When L12 Fe3Pt in Pm-3m (double counting: fixed, bands: r2scan, kelvin: 600) is calculated with r²SCAN+DMFT at 600 K with a fixed double counting, paramagnetic, the DMFT spectral gap in the paramagnetic state is 0.0 eV, the largest long-lived local moment along one axis in paramagnetic DMFT is 1.90 Bohr magnetons and the largest instantaneous local magnetic moment along one axis from DMFT is 2.47 Bohr magnetons.